First-principles data

We ran DFT (PBEsol) on the band of the N-H stretch of NH2 bonded to Hf and Si (the lower in wavenumber of 2 such; one mode per cell) at the reacting site after the step N-H* + HfCl4 → N-HfCl3* + HCl on α-cristobalite SiO$_2$(101) with a surface NH$_2$ density of 4.9 nm⁻² (simulation cell of 1.6 nm²) (remark: one of several forms of this termination; the product may have lower forms) and found that its mean length of the stretching bonds is 1.035 Å.

When the reaction [C2F3O2]* + HfCl4 → Cl* + [C2F3O2]HfCl3* at a full inhibitor layer of CF3COOH (bound by CF3COOH → C2O2F3* + ½ H2; 6.1 per nm²) on bare Cu(111) surface (supercell area of 1.48 nm²) is calculated with r2SCAN+rVV10 (remark: not checked against measurements; the top may be a constrained point on the way into the layer), the transition-state energy (relative to the separated reactants) is 1.17 eV.

When the reaction [C5H7O2]* + MoCl5 → Cl* + [C5H7O2]MoCl4* at a full inhibitor layer of acetylacetone (enol) (bound by Hacac + OH* → C5H7O2* + H2O; 3.3 per nm²), less one molecule per cell, on amorphous HfO2 with 6.7 OH per nm² (1.19 nm² cell) is calculated with rev-vdW-DF2//r2SCAN+rVV10 (remark: not checked against measurements; its electronic state is in doubt; one patch of a glass that a learned potential made), the transition-state energy (relative to the separated reactants) is 0.31 eV and the activation barrier (from the adsorbed state) is 1.03 eV.

We ran hybrid DFT (HSE06) on nitrogen occupying one sulfur site in a single layer of 2H-MoS$_2$ in vacuum with both in-plane lattice constants expanded by 4% and found that its most stable charge with Fermi level in mid gap is 0.00 e, its highest stable charge is 0.00 e and its lowest stable charge is -1 e.

When Ga-site Pt in InGaZnO$_4$ (space group #10) (Ga and Zn ordered in rows, charge 0, spin 1/2, about Cs symmetry, nucleus: Pt with 5 O at 2.02 to 2.18 Å, part of the defect and with the most spin) is calculated with PBEsol on HSE06 geometries (remark: transition-metal guests' couplings missed their lab check; much of the isotropic part may be the PAW potential's error; the orbital term is left out, and may be large), the isotropic ¹⁹⁵Pt hyperfine coupling a is 1431 MHz.

We ran transition-state theory on optB88-vdW//r2SCAN+rVV10 on the reaction Mo(NMe2)4 → Mo(NMe2)3* + NMe2* (Mo(NMe2)4 = tetrakis(dimethylamido)molybdenum) on bare Mo(110) surface (lateral cell area 1.12 nm², under 10 Pa of gas) (remark: r2SCAN+rVV10 missed its lab check on sticking probabilities; a higher saddle may lie on the way; other bonds change too; the adsorbed molecule has a nearly broken bond) and found that its log10 of the net rate per site in s⁻¹, ignoring competing reactions (150 °C) is 4.2, its log10 of the net rate per site in s⁻¹, ignoring competing reactions (250 °C) is 4.1, its log10 of the net rate per site in s⁻¹, ignoring competing reactions (350 °C) is 4.1 and its log10 of the net rate per site in s⁻¹, ignoring competing reactions (450 °C) is 4.1.

We ran r2SCAN-D4//ωB97X-D3(BJ) on the gas-phase dissociative ionization e⁻ + SnF4(py) → SnF3(py) + F⁺ + 2 e⁻ (py: pyridine) (remark: not checked against measurements) and found that its thermochemical threshold energy at 0 K is 22.30 eV.

When O-site C in beta-Ga$_2$O$_3$ (space group #12) (on O bonded to 3 Ga at 1.91 Å on average, magnetization 0 μB per cell at charge +2 and 1 μB per cell at charge +1, not the lowest-energy form at charge +1) is calculated with HISS (remark: one charge is never the lowest (negative U); the host also self-traps holes; such barriers missed their lab check, and real ones can be far lower), the classical capture barrier from the configuration-coordinate curves (hole capture at charge +1) is 0.68 eV and the Marcus capture barrier (hole capture at charge +1) is 0.70 eV.

When an In dangling bond with two P and one O back bonds near the interface between HfO$_2$ and In-terminated InP(001) (0.9 Å into the InP from interface 2, the lower cation-terminated (001) face of InP against HfO2, total charge 0, reaction: In• + H2 → In-H + H) is calculated with DFT (r2SCAN) (remark: one path at one site in one model; the released atom ends up bonded, not free; not checked against measurements), the energy of the initial state relative to the neutral dangling bond alone and H2 in the gas is -0.09 eV, the energy of the transition state relative to the neutral dangling bond alone and H2 in the gas is 1.67 eV, the energy of the final state relative to the neutral dangling bond alone and H2 in the gas is 1.16 eV and the reaction energy from separated reactants to separated products is 2.09 eV.

When the gas-phase reaction MoH2(EtCp)2 → Mo(EtCp)2 + H2 is calculated with a collision-limit estimate on ωB97M-V//PBE0-D3(BJ) with Lindemann falloff (remark: not checked against measurements; the products need a change of spin), the log10 of an upper bound on the rate constant in s⁻¹ (300 °C, in 100 Pa of N2) is 6.7.

When H$_3$PO$_4$-assisted hydrolysis of the Si–N bond in the silicon nitride cluster model Si(NH$_2$)$_3$-NHSi(NH$_2$)$_3$ in aqueous solution (3 additional explicit water molecules, 1 M etchant, associative mechanism) is calculated with PBE0-D3(BJ)/SMD//B3LYP-D4 (remark: this method missed its lab check; probably overstates the barrier, as another protonated group would leave first; ωB97M-V's Si-N barriers are far below those from measured etch rates), the Gibbs energy barrier at 25 °C (largest rise from the reactants or any minimum reached first, even off the path) is 44.5 kJ/mol and the log10 of the Eyring rate per bond in s⁻¹ (25 °C, 1 mol/L of etchant) is 5.0.

When F in an interstitial position in Mo$_3$Si (space group #223) (HF/H$_2$ atmosphere at 1 bar per gas, in the absence of compound formation) is calculated with DFT (r2SCAN) (remark: not checked against measurements), the log10 of the solubility in F atoms per host atom (100 °C) is -68.4, the log10 of the solubility in F atoms per host atom (400 °C) is -39.7 and the log10 of the solubility in F atoms per host atom (800 °C) is -26.4.

When NbF$_3$ surface species on a NbSi$_2$(10-12) slab with silicon termination is calculated with optB88-vdW//rev-vdW-DF2 (remark: the same calculation in rev-vdW-DF2 missed its lab check; the surface itself rearranges; some starts fell apart, so it may be short-lived), the adsorption energy (negative if bound) is -3.42 eV and the formation energy (against Nb(s), HF(g) and H2(g)) is -4.10 eV.

When an In atom (neighbours O at 2.09, 2.12, 2.15, 2.23 and 2.34 Å; H at 1.86 Å; nearest metal In at 3.19 Å; 1.86 Å from the defect) at interstitial H (charge -1; as H on metal; nearest metals In at 1.9 Å, In at 2.2 Å, In at 2.5 Å, In at 3.4 Å and In at 3.6 Å) in amorphous In-Ga-Zn-O (In:Ga:Zn = 10:1:1) is calculated with DFT (r2SCAN) (remark: such values missed their lab check, which had only other elements; a learned potential made the glass; usually not the lowest form at this charge; includes a lasting rearrangement of the glass), the quadrupole coupling C_Q of ¹¹⁵In is -195 MHz and the field-gradient asymmetry η is 0.75.

When the gas-phase dissociative ionization e⁻ + CF2=CFCH=CH2 → CH2CHCCF2 + F⁺ + 2 e⁻ (parent molecule: 1,1,2-trifluoro-1,3-butadiene) is calculated with PBE0-D3(BJ)//ωB97X-D3(BJ), the thermochemical threshold energy at 0 K is 22.14 eV.

We ran r2SCAN+rVV10 on the reaction Hf(NMe2)4 → Hf(NMe2)3* + NMe2* (Hf(NMe2)4 = tetrakis(dimethylamido)hafnium) at a full inhibitor layer of acetylacetone (enol) (bound by Hacac → C5H7O2* + ½ H2; 2.7 per nm²) on bare W(110) surface (supercell area of 1.48 nm²) (remark: not checked against measurements; the inhibitors move aside, over an unknown barrier) and found that its reaction energy (from the separated reactants to the adsorbed products) is -0.08 eV.

We ran HISS on a Si vacancy near the pseudomorphic Si$_{0.5}$Ge$_{0.5}$/Si(001) interface (d = 0.7 Å into Si from interface 1, site coordinated by 1 Ge and 3 Si atoms) (remark: one site in one model; one charge is only metastable; the same calculation in HSE06 missed its lab check) and found that its transition level above valence band of Si0.5Ge0.5 (+2/+1) is -0.35 eV.

We ran unimolecular rate theory on ωB97M-V//PBE0-D3(BJ) on gaseous SiBr3I (p = 10 Pa, p(N$_2$) = 100 Pa) (remark: this method missed its lab check on main-group rates) and found that its log10 of an upper bound on the total one-step unimolecular decomposition rate in s⁻¹ (100 °C) is -22.6, its log10 of an upper bound on the total one-step unimolecular decomposition rate in s⁻¹ (200 °C) is -14.8, its log10 of an upper bound on the total one-step unimolecular decomposition rate in s⁻¹ (300 °C) is -9.9, its log10 of an upper bound on the total one-step unimolecular decomposition rate in s⁻¹ (400 °C) is -6.6 and its temperature at which an upper bound on the total one-step unimolecular decomposition rate reaches 0.01 s⁻¹ is 620 °C.

When site-exchange disorder in CoSi (space group #198) (long-range order parameter 0.50, where 1 is ordered and 0 random, begun with parallel moments) is calculated with DFT (PBEsol) (remark: the lattice partly rebuilt itself on relaxing; a cell changed shape, which a film might not allow; not fully relaxed), the mean size of an atom's magnetic moment is 0.03 μB and the largest size of an atom's magnetic moment is 1.12 μB.

When interstitial Cl in a non-crystalline In-Ga-Zn mixed oxide (In:Ga:Zn = 3:1:1 by moles of metal) (at a site where it rests at charge -1 as a chloride ion, with Cl bonded to In at 2.56 Å, Zn at 2.85 Å, In at 2.93 Å, Fermi level at the conduction band minimum, against ½Cl2) is calculated with DD-PBE0 (remark: a learned potential made the glass; not checked against measurements; one site in one model; includes a lasting rearrangement of the glass), the formation energy (charge -1) is -0.74 eV.

We ran PBEsol on r2SCAN geometries on Sc on Al's site at the antiphase boundary on (112) in NiAl (space group Pm-3m) (with a shift of 1/2[11-1]) (remark: not checked against measurements) and found that its segregation energy (on the site nearest the fault plane, negative if bound) is -0.264 eV.

When a dangling bond on twofold Hf-coordinated O with H added near the interface between amorphous HfO$_2$ and a WSe$_2$ monolayer (within non-crystalline HfO$_2$, 1.4 Å from interface no. 2) is calculated with r2SCAN+rVV10 (remark: one site in one model; a lower structure may be missing; not checked against measurements), the binding energy (positive if bound) relative to interstitial H 5.3 Å into the amorphous HfO2 (Fermi level at the VBM of monolayer WSe2) is 0.81 eV, the binding energy (positive if bound) relative to interstitial H 5.3 Å into the amorphous HfO2 (Fermi level at mid-gap of monolayer WSe2) is 0.81 eV and the binding energy (positive if bound) relative to interstitial H 5.3 Å into the amorphous HfO2 (Fermi level at the CBM of monolayer WSe2) is 0.56 eV.

When O in an interstitial position in 4H-SiC (charge-state-specific ground-state geometry) is calculated with DD-r2SCAN (remark: not checked against measurements), the lowest principal value of the elastic dipole (positive if it expands the crystal) (charge 0) is 2.9 eV, the middle principal value of the elastic dipole (positive if it expands the crystal) (charge 0) is 8.0 eV and the highest principal value of the elastic dipole (positive if it expands the crystal) (charge 0) is 32.1 eV.

We ran DD-PBE0 on HSE06 geometries on Si-site Mn in beta-Si$_3$N$_4$ (charge +1, spin 1, about Cs symmetry, nucleus: N with 2 Si at 1.75 to 1.76 Å and 1 Mn at 1.78 Å, 1.78 Å from the atom with the most spin, mean of 2 alike) and found that its isotropic ¹⁴N hyperfine coupling a is -2.65 MHz, its axial ¹⁴N hyperfine coupling b (A∥ = a + 2b) is 2.11 MHz, its quadrupole coupling eQVzz/h of ¹⁴N is -1.95 MHz and its net spin on the atom (in its Voronoi cell) is 0.026 electrons.

We ran transition-state theory on HSE06-D3(BJ)//r2SCAN+rVV10 on the reaction [C4H9O3P]H* + HfCl4 → [C4H9O3P]HfCl3* + HCl at a full inhibitor layer of butylphosphonic acid (bound by BuPO3H2 + OH* → PC4H10O3* + H2O; 4.7 per nm²) on amorphous Ta$_2$O$_5$ with 4.7 OH/nm² (lateral cell area 1.27 nm², under 10 Pa of gas) (remark: not checked against measurements; one patch of a glass that a learned potential made; the slab has a lower form; with estimated vibrations) and found that its Arrhenius activation energy of the reaction from the adsorbed state (250 °C) is 0.88 eV, its log10 of the rate constant of the reaction from the adsorbed state in s⁻¹ (250 °C) is 2.9 and its log10 of the reaction probability per collision (250 °C) is -9.0.

We ran PBEsol ΔSCF on r2SCAN+rVV10 geometries on a C atom (in C2H5; bonded to 2 H and C, and to 3 Co of the surface) of reacted EtI (split into C2H5 (on Co) and I (on Co)) on bare Co(0001) (coverage 1.19 per nm²) (remark: its lab check passed, but had no case like this; other products may be lower) and found that its core-level C 1s binding energy (from the Fermi level, calibrated to one measured line) is 284.31 eV.

When the reaction Ti(CH3CH(CH3)O)2* + H* → Ti(CH3CH(CH3)O)* + CH3CH(CH3)OH* on Al-terminated Al3Ti(110) is calculated with r2SCAN+rVV10//rev-vdW-DF2 (remark: this method puts whole depositions too far uphill; may include the slab's own magnetism), the reaction energy (each species adsorbed separately) is 1.60 eV.

We ran r2SCAN + a Boltzmann size-effect model on YPd (space group #63) ((110) single crystal, transport along [001], fully diffuse surface scattering (p = 0)) (remark: not checked against measurements; its bulk resistivity comes from a calculation that missed its lab check) and found that its thin-film resistivity at 295 K (5 nm thick) is 16.5 μΩ cm, its thin-film resistivity at 295 K (10 nm thick) is 13.5 μΩ cm and its thin-film resistivity at 295 K (20 nm thick) is 12.1 μΩ cm.

We ran LAK on r2SCAN geometries on a Zn atom (bonded to 4 O; 2.46 Å from the defect) at interstitial H (charge +1; as a hydroxyl; nearest metals Zn at 2.5 Å, In at 2.5 Å, Ga at 2.5 Å, Zn at 2.6 Å and In at 2.7 Å) in amorphous In-Ga-Zn-O (In:Ga:Zn = 1:3:2) (remark: such values missed their lab check; a learned potential made the glass) and found that its quadrupole coupling C_Q of ⁶⁷Zn is 49.2 MHz.

We ran r2SCAN+rVV10 on a stack of α-In2Se3-type Ga2Se3 (fourfold side up), α-In2Se3-type Ga2Se3 (fourfold side up) and α-In2Se3-type Ga2Se3 (fourfold side down) (bottom to top) in AcBbA BaCcB CaAbC stacking (stacking listed bottom to top, anions in uppercase) (remark: not checked against measurements; rough, as the gap is nearly or fully closed) and found that its mean electrostatic potential at layer 2's atoms minus layer 1's (from the bottom) is 1190.2 mV, its electron transfer upward from layer 1 to layer 2 is 2.59 ×10¹² cm⁻², its mean electrostatic potential at layer 3's atoms minus layer 2's (from the bottom) is -40.5 mV and its electron transfer upward from layer 2 to layer 3 is 1.04 ×10¹² cm⁻².

We ran optB88-vdW//rev-vdW-DF2 on the reaction CN* → C* + N* on Ir(111) precovered with 7.8 CH per nm² (1.03 nm² cell) (remark: not checked against measurements) and found that its reaction energy (each species adsorbed separately) is 1.38 eV.

We ran B2GP-PLYP-D3(BJ)//ωB97X-D3(BJ) on gaseous ReOF (name: fluorooxorhenium) (remark: the singlet is spin-contaminated, so the true gap is probably about twice this) and found that its electronic energy of the singlet relative to the triplet is 0.35 eV.